DFT results

r²SCAN with HSE06 band edges run on cubic In2O3, V_In defect, site 24d at 0.28 0 0.25, in the growth that favours it most (remark: further charges may be stable) finished: formation energy with Fermi level at valence band top (charge -3) = 11.75 eV